{"compound": "interstitial hydrogen just below the silicon-terminated (021) surface of ZrSi2", "system": "axes c < a < b, 1.6×10¹⁴ H atoms/cm², most stable site 2.58–5.16 Å deep", "method": "rev-vdW-DF2", "H vibrational frequency (lowest of three modes, frozen lattice) [cm-1]": 635, "ν_mid(H) (middle of 3 modes, fixed host) [cm-1]": 1152, "highest of the three H normal-mode frequencies in a rigid host [cm-1]": 1229}
{"compound": "sub-surface interstitial hydrogen below tetragonal MoSi2(110) with Mo/Si termination", "system": "5 H adatoms per cell (9.3 nm⁻²), the most weakly bound one moved to its preferred site between 2.15 and 4.3 Å deep while the rest remain adsorbed", "method": "rev-vdW-DF2", "H vibrational frequency (lowest of three modes, frozen lattice) [cm-1]": 864, "ν_mid(H) (middle of 3 modes, fixed host) [cm-1]": 1138, "highest of the three H normal-mode frequencies in a rigid host [cm-1]": 1328}
{"compound": "H adsorbed on Ru(10-11)", "system": "1.5 hydrogen atoms per square nanometre, energetically most favourable site", "method": "rev-vdW-DF2", "H vibrational frequency (lowest of three modes, frozen lattice) [cm-1]": 680, "ν_mid(H) (middle of 3 modes, fixed host) [cm-1]": 730, "highest of the three H normal-mode frequencies in a rigid host [cm-1]": 1147}